DFT results

We ran TASK on a regular Si-Si bond with added 2 H near the interface of SiO2 on Si0.75Ge0.25(001) strained to Si (1.5 Å into the Si0.75Ge0.25 from interface 1) (remark: one site in one model; one charge is only metastable; the same calculation in HSE06 missed its lab check) and found that its +2/+1 CTL relative to the Si0.75Ge0.25 VBM is -1.92 eV.